Calculated properties

crystal, symmetry, case, method, result
Ga4BAs5, I-4m2, -1% uniaxial strain along [100], DFT (r2SCAN), lowest optical phonon at the zone centre (negative if imaginary) 64.53 cm⁻¹
hexagonal Mo2BP, P63/mmc, on the lattice of Ta2BP, DFT (r2SCAN), density of states within about 0.2 eV of the Fermi level 0.640 states/eV per atom